DFT results

a 2-atom Mo cluster on α-cristobalite SiO2(101) with 4.9 single silanols per nm² (lowest form found, unreacted with the surface) was studied in rev-vdW-DF2 (remark: the same calculation in r2SCAN+rVV10 missed its lab check; rests on an intact structure that is metastable against reacting with the surface), where its binding energy per atom against isolated adatoms (positive if bound) equals 2.34 eV, its energy to detach one atom as an isolated adatom equals 4.69 eV, its energy per atom relative to the bulk metal equals 4.07 eV and its binding energy per atom against free atoms (positive if bound) equals 2.69 eV. a cluster of 4 Mn atoms on the bare TiN(100) surface (lowest form found, unreacted with the surface) was studied in r2SCAN+rVV10 (remark: this method missed its lab check), where its binding energy per atom against isolated adatoms (positive if bound) equals 0.86 eV, its energy to detach one atom as an isolated adatom equals 1.62 eV, its binding energy per atom against free atoms (positive if bound) equals 2.46 eV and its energy to split into adsorbed clusters of 2 and 2 atoms equals 1.67 eV. Within r2SCAN+rVV10, W_2 on F-terminated Si(100)-(2×1), one F per dimer atom (lowest form found, including any reaction with the surface) (remark: this method missed its lab check; an atom lies within the surface; it reacts with the surface, and a lower structure may well be missing) is found to have a binding energy per atom against isolated adatoms (positive if bound) of 0.89 eV, an energy per atom relative to the bulk metal of 2.86 eV and a binding energy per atom against free atoms (positive if bound) of 5.49 eV. Sn_5/(2×2)-O/Ru(0001) (θ_O = 0.25 ML, O at hcp sites) (lowest form found, unreacted with the surface) was studied in PBEsol (remark: the same calculation in r2SCAN+rVV10 missed its lab check), where its binding energy per atom against isolated adatoms (positive if bound) equals 0.06 eV, its energy to detach one atom as an isolated adatom equals 0.26 eV and its energy to split into adsorbed clusters of 3 and 2 atoms equals -0.04 eV. a 6-atom Ti cluster on monolayer MoS2 (lowest form found, unreacted with the surface) was studied in r2SCAN+rVV10 (remark: this method missed its lab check; rests on an intact structure that is metastable against reacting with the surface), where its binding energy per atom against isolated adatoms (positive if bound) equals 1.17 eV, its energy to detach one atom as an isolated adatom equals 1.47 eV, its energy per atom relative to the bulk metal equals 1.28 eV, its binding energy per atom against free atoms (positive if bound) equals 3.59 eV, its energy to split into adsorbed clusters of 4 and 2 atoms equals 1.95 eV and its energy to split into adsorbed clusters of 3 and 3 atoms equals 0.38 eV. Within rev-vdW-DF2, a 5-atom Ag cluster on hydroxylated α-Al2O3(0001), with 15.3 bridging OH per nm² (lowest form found, unreacted with the surface) (remark: the same calculation in r2SCAN+rVV10 missed its lab check) is found to have a binding energy per atom against isolated adatoms (positive if bound) of 1.07 eV, an energy to detach one atom as an isolated adatom of 1.17 eV, an energy per atom relative to the bulk metal of 1.22 eV, a binding energy per atom against free atoms (positive if bound) of 1.54 eV and an energy to split into adsorbed clusters of 3 and 2 atoms of 1.19 eV. Within r2SCAN+rVV10, a supported Ni_2 cluster on bare c-TaN(100) with a distorted substrate (lowest form found, unreacted with the surface) (remark: this method missed its lab check; the slab's magnetism may be an artefact; a soft, vacancy-free slab, unlike the real crystal) is found to have a binding energy per atom against isolated adatoms (positive if bound) of 0.51 eV, an energy to detach one atom as an isolated adatom of 1.01 eV, an energy per atom relative to the bulk metal of 1.17 eV and a binding energy per atom against free atoms (positive if bound) of 3.67 eV. Within HSE06+D3(BJ)//r2SCAN+rVV10, a 2-atom Bi cluster on monolayer WSe2 (lowest form found, unreacted with the surface) (remark: the same calculation in r2SCAN+rVV10 missed its lab check) is found to have a binding energy per atom against isolated adatoms (positive if bound) of 1.05 eV, an energy to detach one atom as an isolated adatom of 2.11 eV and a binding energy per atom against free atoms (positive if bound) of 1.60 eV. a 5-atom Ti cluster on Cu(111) (lowest form found, unreacted with the surface) was studied in r2SCAN+rVV10 (remark: this method missed its lab check), where its binding energy per atom against isolated adatoms (positive if bound) equals 0.52 eV, its energy to detach one atom as an isolated adatom equals 0.72 eV, its energy per atom relative to the bulk metal equals 0.95 eV, its binding energy per atom against free atoms (positive if bound) equals 3.92 eV and its energy to split into adsorbed clusters of 3 and 2 atoms equals 1.02 eV.